DFT results

formula  symmetry  case  method  remark  result
nitrided SiO2 film on the Si(001) substrate  -  Si atom (bonded to 1 F at 1.66 Å, 1 N at 1.73 Å and 2 Si at 2.33 to 2.37 Å; bonded to the added F; 1.3 Å into the Si from the interface) at a regular Si-Si bond with added 2 F (charge 0; 1.3 Å into the Si from the interface) in a stack  HSE06 ΔSCF  atoms' shifts narrowly missed their lab check; one small model of the interface; the frozen core made Si's shifts 12% too large in test molecules  ΔBE (Si 2p, same atom, with defect minus without) 1.07 eV
amorphous In-Ga-Zn-O (In:Ga:Zn = 4:1:1)  -  O atom (bonded to 3 In and 1 Ga; 2.66 Å from the defect) at an O vacancy holding one H (charge +1; as H on metal; the missing O was bonded to 2 In, 1 Ga and 1 Zn; nearest metals Ga at 2.0 Å, Zn at 2.2 Å, In at 2.4 Å, In at 2.6 Å and In at 2.8 Å)  HSE06 on r²SCAN geometries  such values missed their lab check; a learned potential made the glass; the sign means little, as η is near 1  nuclear quadrupole coupling constant C_Q of ¹⁷O 1.59 MHz
diamond cubic Si  Fd-3m  Au on Si's site next to interstitial H, charge +1, spin 1/2, about C1 symmetry, nucleus: Si with 3 Si at 2.33 to 2.36 Å and 1 Au at 2.49 Å, with the most spin  DD-PBE0 on HSE06 geometries  -  site spin magnetisation (Voronoi-cell integration) 0.223 electrons
amorphous Si3N4 with surface densities of 4.3 NH2 and 4.3 NH per nm²  -  reaction N-H* + Ru(dmpd)2 → N-Ru(dmpd)* + Hdmpd (Ru(dmpd)2 = bis(2,4-dimethylpentadienyl)ruthenium) at a full inhibitor layer of acetylacetone (enol) (bound by Hacac + NH2* → C5H7O2* + NH3; 3.4 per nm²), less one molecule per cell,, 1.16 nm² of surface per supercell  HSE06-D3(BJ)//r²SCAN+rVV10  not checked against measurements; its edge-sharing tetrahedra may be unusually reactive; one patch of a glass that a learned potential made; the slab has a lower form  reaction energy to the adsorbed products, relative to the separated reactants 2.23 eV; overall energy change of reaction from isolated reactants to isolated products 1.90 eV
amorphous Ga-Zn mixed oxide with a molar Ga-to-Zn ratio of 2:1  -  O vacancy (charge +1; the missing O was bonded to 2 Ga and 1 Zn; nearest metals Zn at 1.6 Å, Ga at 1.7 Å, Ga at 3.1 Å, Ga at 3.3 Å and Ga at 3.3 Å)  LAK on r²SCAN geometries  not checked against measurements; a learned potential made the glass; this form is never the stable one in HSE06  rms EPR linewidth ΔB_rms (whole pattern, In, Ga and H hyperfine structure) 52.4 mT; square root of the second central moment of the full EPR spectrum due to In, Ga and H hyperfine interactions without the nucleus contributing most 5.5 mT; participation ratio (PR) of the spin density as a fraction of a roughly 170-atom cell 0.043
gas-phase dissociative electron attachment e⁻ + SiHMeCl → SiHCl + CH3⁻  -  -  CCSD(T)//ωB97X-D3(BJ)  not checked against measurements  reaction threshold energy from thermochemistry at 0 K 2.36 eV
reaction Ti(N(CH3)2)3(Cp)* + H* → Ti(N(CH3)2)3* + CpH* on Al-terminated γ-TiAl(110)  -  -  rev-vdW-DF2  this method puts whole depositions too far uphill  ΔE of reaction with adsorbates at infinite separation -0.38 eV
N2O/Cu2O(111) adsorption system with a bare substrate  -  intact molecule, surface coverage 0.81 nm^-2  RPBE-D3//r²SCAN+rVV10  distant slab atoms move, so it may depend on the cell's size; the surface is metastable, as it has a lower form  ΔE_ads (negative means binding) -0.60 eV